Calculated properties

Compound, Symmetry, Case, Method, Remark, Result
tetragonal YRhSi, P4/nmm, -, DFT-LDA, -, density of states within about 0.4 eV of the Fermi level 0.646 states/eV per atom
cubic Zr3Ag, Pm-3n, -, DFT (r2SCAN), -, formation energy -0.02 eV/atom
rhombohedral Al2Ni3As, R-3m, on the lattice of Mg2Ni3As, DFT (PBEsol), "doubtful: the average over energy may be far from the value at the Fermi level itself, and can even change the other way", density of states within about 0.2 eV of the Fermi level 0.532 states/eV per atom
tetragonal FePdPt2, P4/mmm, +0.75% uniaxial strain along [110], DFT (PBEsol), without LO-TO splitting, highest zone-center phonon 221 cm-1